DFT results

At the r²SCAN level, an In atom (bonded to 5 O; 3.48 Å from the defect) at interstitial H (charge -1; as H on metal; nearest metals Ga at 1.8 Å, Zn at 1.8 Å, Zn at 2.0 Å, Ga at 2.7 Å and In at 3.5 Å) in melt-quenched amorphous InGaZnO4 (quench rate 270 K/ps) (remark: not checked against measurements; a learned potential made the glass; usually not the lowest form at this charge; without the cell's charged background, about 0.2 eV higher per unit of positive charge; with the core hole its sign may differ) shows an initial-state indium 1s core-electron binding energy minus its mean value in the film without defects of -0.23 eV and an initial-state In 1s core-level binding energy shift relative to the same atom in the defect-free structure of -0.29 eV.